Simulation summary

Q: What does DD-PBE0 give for an O vacancy holding two H in amorphous InGaZnO4 of low density (5.53 g/cm³) (remark: a learned potential made the glass; not checked against measurements)?
A: The σ[ε(+2/0)], site-to-site is 0.16 eV and the σ[ε(+2/0)] over sites, any downhill hops included for each charge state is 0.16 eV.